Simulation summary

When Cu5Ge (Cmmm) is calculated with r2SCAN, the rms displacement along one axis at 0 K (Cu) is 0.044 Å and the rms displacement along one axis at 0 K (Ge) is 0.042 Å.
When Ca2BiF (P2_1/c) is calculated with r²SCAN+rVV10, the rms displacement along one axis at 0 K (Ca) is 0.056 Å, the rms displacement along one axis at 0 K (Bi) is 0.037 Å and the rms displacement along one axis at 0 K (F) is 0.061 Å.
When ZnMnGa4S8 (C2) is calculated with r2SCAN, the rms displacement along one axis at 0 K (Zn) is 0.048 Å, the rms displacement along one axis at 0 K (Mn) is 0.050 Å, the rms displacement along one axis at 0 K (Ga) is 0.044 Å and the rms displacement along one axis at 0 K (S) is 0.052 Å.
When cobalt(II) metaphosphate (C2/c) is calculated with r²SCAN+U, the rms displacement along one axis at 0 K (Co) is 0.041 Å, the rms displacement along one axis at 0 K (P) is 0.040 Å and the rms displacement along one axis at 0 K (O) is 0.058 Å.
We ran r2SCAN on NiIr7 (Fm-3m) and found that its rms displacement along one axis at 0 K (Ni) is 0.040 Å and its rms displacement along one axis at 0 K (Ir) is 0.026 Å.
We ran r²SCAN+U on kukharenkoite-(Ce) (Ba2Ce(CO3)3F) and found that its rms displacement along one axis at 0 K (Ba) is 0.037 Å, its rms displacement along one axis at 0 K (Ce) is 0.034 Å, its rms displacement along one axis at 0 K (C) is 0.052 Å, its rms displacement along one axis at 0 K (O) is 0.064 Å and its rms displacement along one axis at 0 K (F) is 0.068 Å.
When CrAsS3 (Pnma) is calculated with r²SCAN+rVV10, the rms displacement along one axis at 0 K (Cr) is 0.043 Å, the rms displacement along one axis at 0 K (As) is 0.048 Å and the rms displacement along one axis at 0 K (S) is 0.051 Å.
We ran r2SCAN on Sr4N2HBr (R-3m) and found that its rms displacement along one axis at 0 K (Sr) is 0.042 Å, its rms displacement along one axis at 0 K (N) is 0.065 Å, its rms displacement along one axis at 0 K (H) is 0.171 Å and its rms displacement along one axis at 0 K (Br) is 0.048 Å.
We ran r2SCAN on RuPS (P2_1/c) and found that its rms displacement along one axis at 0 K (Ru) is 0.029 Å, its rms displacement along one axis at 0 K (P) is 0.042 Å and its rms displacement along one axis at 0 K (S) is 0.041 Å.
When Sc9Al3N2 (P-3m1) is calculated with r2SCAN, the rms displacement along one axis at 0 K (Sc) is 0.046 Å, the rms displacement along one axis at 0 K (Al) is 0.054 Å and the rms displacement along one axis at 0 K (N) is 0.054 Å.
We ran r2SCAN on LiSr2Be(B2O5)(BO3) (P2_1/c) and found that its rms displacement along one axis at 0 K (Li) is 0.086 Å, its rms displacement along one axis at 0 K (Sr) is 0.042 Å, its rms displacement along one axis at 0 K (Be) is 0.060 Å, its rms displacement along one axis at 0 K (B) is 0.054 Å and its rms displacement along one axis at 0 K (O) is 0.060 Å.
When gadolinium orthothiophosphate (I4_1/acd) is calculated with r2SCAN, the rms displacement along one axis at 0 K (Gd) is 0.037 Å, the rms displacement along one axis at 0 K (P) is 0.047 Å and the rms displacement along one axis at 0 K (S) is 0.056 Å.
When ScRh3C (Pm-3m) is calculated with r2SCAN, the rms displacement along one axis at 0 K (Sc) is 0.046 Å, the rms displacement along one axis at 0 K (Rh) is 0.037 Å and the rms displacement along one axis at 0 K (C) is 0.056 Å.
When Nb9MoO25 (C2) is calculated with r²SCAN+U, the rms displacement along one axis at 0 K (Nb) is 0.033 Å, the rms displacement along one axis at 0 K (Mo) is 0.034 Å and the rms displacement along one axis at 0 K (O) is 0.061 Å.
We ran r2SCAN on fluorite-type PtSn2 and found that its rms displacement along one axis at 0 K (Pt) is 0.034 Å and its rms displacement along one axis at 0 K (Sn) is 0.037 Å.
When tetragonal spinel lithium zinc niobate is calculated with r2SCAN, the rms displacement along one axis at 0 K (Li) is 0.090 Å, the rms displacement along one axis at 0 K (Zn) is 0.042 Å, the rms displacement along one axis at 0 K (Nb) is 0.034 Å and the rms displacement along one axis at 0 K (O) is 0.056 Å.
We ran r2SCAN on LaCu2O4 (C2/c) and found that its rms displacement along one axis at 0 K (La) is 0.032 Å, its rms displacement along one axis at 0 K (Cu) is 0.038 Å and its rms displacement along one axis at 0 K (O) is 0.056 Å.
When olivine MgCoSiO4 is calculated with r²SCAN+U, the rms displacement along one axis at 0 K (Mg) is 0.050 Å, the rms displacement along one axis at 0 K (Co) is 0.040 Å, the rms displacement along one axis at 0 K (Si) is 0.040 Å and the rms displacement along one axis at 0 K (O) is 0.053 Å.
When Rb2MnS2 (Ibam) is calculated with r²SCAN+rVV10, the rms displacement along one axis at 0 K (Rb) is 0.054 Å, the rms displacement along one axis at 0 K (Mn) is 0.050 Å and the rms displacement along one axis at 0 K (S) is 0.060 Å.
We ran r²SCAN+U on NiCr3(SO4)6 (R3) and found that its rms displacement along one axis at 0 K (Ni) is 0.042 Å, its rms displacement along one axis at 0 K (Cr) is 0.038 Å, its rms displacement along one axis at 0 K (S) is 0.040 Å and its rms displacement along one axis at 0 K (O) is 0.062 Å.
We ran r2SCAN on La2Ag2O2TeSe (P4mm) and found that its rms displacement along one axis at 0 K (Ag) is 0.050 Å, its rms displacement along one axis at 0 K (La) is 0.034 Å, its rms displacement along one axis at 0 K (O) is 0.058 Å, its rms displacement along one axis at 0 K (Te) is 0.039 Å and its rms displacement along one axis at 0 K (Se) is 0.045 Å.
We ran r²SCAN+rVV10 on CsLi2Cl3 (Pbcn) and found that its rms displacement along one axis at 0 K (Cs) is 0.053 Å, its rms displacement along one axis at 0 K (Li) is 0.092 Å and its rms displacement along one axis at 0 K (Cl) is 0.069 Å.
We ran r2SCAN on Ti2FePdSb2 (I-42d) and found that its rms displacement along one axis at 0 K (Ti) is 0.042 Å, its rms displacement along one axis at 0 K (Fe) is 0.039 Å, its rms displacement along one axis at 0 K (Pd) is 0.034 Å and its rms displacement along one axis at 0 K (Sb) is 0.033 Å.
When Tl2CrO4 (C2/m) is calculated with r2SCAN, the rms displacement along one axis at 0 K (Tl) is 0.048 Å, the rms displacement along one axis at 0 K (Cr) is 0.048 Å and the rms displacement along one axis at 0 K (O) is 0.077 Å.
We ran r2SCAN on double perovskite Ca2ScTaO6 and found that its rms displacement along one axis at 0 K (Ca) is 0.049 Å, its rms displacement along one axis at 0 K (Sc) is 0.039 Å, its rms displacement along one axis at 0 K (Ta) is 0.027 Å and its rms displacement along one axis at 0 K (O) is 0.057 Å.
We ran r²SCAN+rVV10 on AgCu2NbSe4 (P-42m) and found that its rms displacement along one axis at 0 K (Ag) is 0.049 Å, its rms displacement along one axis at 0 K (Cu) is 0.050 Å, its rms displacement along one axis at 0 K (Nb) is 0.035 Å and its rms displacement along one axis at 0 K (Se) is 0.043 Å.
When 2-MnP4 (P-1) is calculated with r2SCAN, the rms displacement along one axis at 0 K (Mn) is 0.034 Å and the rms displacement along one axis at 0 K (P) is 0.042 Å.
We ran r2SCAN on Zr2Se (Pnnm) and found that its rms displacement along one axis at 0 K (Zr) is 0.036 Å and its rms displacement along one axis at 0 K (Se) is 0.037 Å.
We ran r2SCAN on MgZn2WN4 (I-42m) and found that its rms displacement along one axis at 0 K (Mg) is 0.051 Å, its rms displacement along one axis at 0 K (Zn) is 0.042 Å, its rms displacement along one axis at 0 K (W) is 0.026 Å and its rms displacement along one axis at 0 K (N) is 0.052 Å.
We ran r2SCAN on delafossite YCuO2 (R-3m) and found that its rms displacement along one axis at 0 K (Y) is 0.038 Å, its rms displacement along one axis at 0 K (Cu) is 0.051 Å and its rms displacement along one axis at 0 K (O) is 0.055 Å.
When zirconium disulphide (P6_3mc) is calculated with r²SCAN+rVV10, the rms displacement along one axis at 0 K (Zr) is 0.041 Å and the rms displacement along one axis at 0 K (S) is 0.049 Å.
We ran r2SCAN on Mg2ScCr3Se8 (R-3m) and found that its rms displacement along one axis at 0 K (Mg) is 0.058 Å, its rms displacement along one axis at 0 K (Sc) is 0.049 Å, its rms displacement along one axis at 0 K (Cr) is 0.043 Å and its rms displacement along one axis at 0 K (Se) is 0.042 Å.